[r²SCAN + spin-orbit coupling] chalcopyrite Ga₀.₅Al₀.₅As, mobile electrons: maximum power factor divided by relaxation time at 300 K with a Seebeck coefficient magnitude of at least 100 μV/K = 21 ×10¹⁰ W/(m K² s)